According to HISS, hydrogen interstitial (H_i) in low-density amorphous InGaZnO₄, density 5.53 g/cc (168-atom sample no. 1, Fermi level at the conduction band minimum, against ½H2) (remark: a learned potential made the glass; not checked against measurements) has a formation energy at the most stable site (charge +1) of -0.54 eV and a formation energy at the most stable site (charge -1, counting only the hydride at -1) of 0.39 eV.